Simulation summary

Q: What does r2SCAN+rVV10 give for one Kr atom in a-SiO$_2$ (most stable site in a single supercell, center 3.54 Å from the nearest unperturbed host atom, shortest guest–host distance d(Kr–O) = 3.55 Å, static) (remark: a learned potential made the glass)?
A: The highest harmonic vibrational wavenumber of the guest in the rigid glass is 40 cm^-1, the 2nd highest harmonic normal-mode frequency of the gas species with the glass network fixed is 30 cm^-1 and the guest harm. vib. freq. (3rd highest, glass fixed) is 20 cm^-1.

Q: What does r2SCAN+rVV10 give for one CO2 molecule in borophosphosilicate glass with a 3:2:14 molar ratio of boron to phosphorus to silicon (model composition Si$_{28}$B$_6$P$_4$O$_{75}$) (transition-state geometry, one cell's bottleneck, ring composition 5 Si, 3 B, 1 P, 9 O, center 1.69 Å from the nearest unperturbed host atom, shortest guest–host distance 2.37 Å (C–O)) (remark: the glass is a bond-switching model)?
A: The highest harmonic vibrational wavenumber of the guest in the rigid glass is 2390 cm^-1, the 2nd highest harmonic normal-mode frequency of the gas species with the glass network fixed is 1340 cm^-1, the guest harm. vib. freq. (3rd highest, glass fixed) is 640 cm^-1, the 4th highest harmonic frequency of the guest (host atoms fixed) is 580 cm^-1, the 5th highest harmonic frequency of the guest (host atoms fixed) is 260 cm^-1 and the 6th highest harmonic frequency of the guest (host atoms fixed) is 250 cm^-1.

Q: What does r2SCAN+rVV10 give for one HF molecule in organosilicate glass (SiCOH) with CH3/Si = 2/3 (Si$_{27}$C$_{18}$O$_{45}$H$_{54}$ model) (one cell's bottleneck site, center-to-nearest-atom distance 2.43 Å in the unperturbed glass, closest contact pair H/H at 2.20 Å, evaluated at the saddle point) (remark: the glass is a bond-switching model; a lower path may be missing)?
A: The highest harmonic vibrational wavenumber of the guest in the rigid glass is 4020 cm^-1, the 2nd highest harmonic normal-mode frequency of the gas species with the glass network fixed is 230 cm^-1, the guest harm. vib. freq. (3rd highest, glass fixed) is 70 cm^-1, the 4th highest harmonic frequency of the guest (host atoms fixed) is 60 cm^-1 and the 5th highest harmonic frequency of the guest (host atoms fixed) is 40 cm^-1.